Compound & System & Theory & Remark & Electronic free energy with respect to AbA BcB stacking under hole doping of 3×10¹³ cm⁻² [meV per unit cell] & Electronic free energy with respect to AbA BcB stacking under hole doping of 1×10¹³ cm⁻² [meV per unit cell] & Electronic free energy with respect to AbA BcB stacking under hole doping of 0.3×10¹³ cm⁻² [meV per unit cell] & Electronic free energy relative to AbA BcB stacking with no carriers [meV per unit cell] & Electronic free energy vs. AbA BcB stacking at 0.3×10¹³ e⁻/cm² [meV per unit cell] & Electronic free energy vs. AbA BcB stacking at 1×10¹³ e⁻/cm² [meV per unit cell] \\
\hline
bilayer of MoSSe (S-Mo-Se from the bottom) on MoSSe (Se-Mo-S from the bottom) midway between AbA BcB and AbA CaC stacking & stacking order: bottom → top, anions: uppercase, doping: symmetric dual gate, carrier temperature: 300 K, geometry: fixed & rev-vdW-DF2 & not checked against measurements & 19.11 & 18.29 & 17.92 & 17.75 & 17.77 & 17.80 \\